Computed values

formula; symmetry; system; functional; remark; result
Ta2ScYO8; P2, No. 3; substitutional tungsten impurity at the tantalum site (site 1 of 2), 1/4 substitution; optB88-vdW; -; "calculated largest energy gap near the Fermi level 3.152 eV; calculated gap between the highest occupied and lowest unoccupied levels 0.137 eV"
Au2Pd2Pt3Ni; Fmm2, No. 42; -; revPBE; -; calculated energy band gap 0.00 eV
ordered Ge0.5Si2.5N4; R-3m, No. 166; neutral nitrogen vacancy (next to 4 Si), 28-site supercell, all Δμ = 0 relative to the elemental phases; MACE-MPA-0 (machine-learned potential); -; E_form 5.29 eV
HfAl2PbO6; P-3m1, No. 164; (11-20) surface plane, film 3.5 angstroms in thickness; hybrid DFT (HSE06); -; EA 2.24 eV
ordered Zr0.5Ti0.5N; R-3m, No. 166; -; DFT (PBE); doubtful: it includes the strain energy of another functional's geometry; E_form -1.88 eV per atom
TaHfC2; P4/mmm, No. 123; -; MACE-MPA-0 (machine-learned potential); -; volume 11.8 Å3/atom
BP; P63/mmc, No. 194; sheet, 2-layer; rVV10; -; EA 4.72 eV
ordered Mg0.6Zn0.4O; Immm, No. 71; substitutional boron impurity at the zinc site, 1/10 substitution; PBEsol+D3; doubtful: it includes the strain energy of another functional's geometry; substitution energy 2.19 eV